K2MgH4 in I4/mmm, No. 139, H vacancy (V(H)), 4e site (0, 0, 0.15)
functional: r²SCAN with HSE06 band edges
number of unpaired electrons in the +1 charge state: 0.00
number of unpaired electrons in the 0 charge state: 1
number of unpaired electrons in the -1 charge state: 0.00

La4Bi3 in I-43d, No. 220, (100) facet, a half layer of Bi termination above 2 La
functional: r²SCAN+rVV10
γ_surf: 0.97 J/m^2